DFT results

## Hf₅Ga₂C₃ [R3̄m], (0001) surface plane
DFT-r2SCAN results
surface energy: 2.19 J/m2

## CsLaCdTe₃ [Cmcm], (010) surface plane
r2SCAN+rVV10 results
surface energy: 0.27 J/m2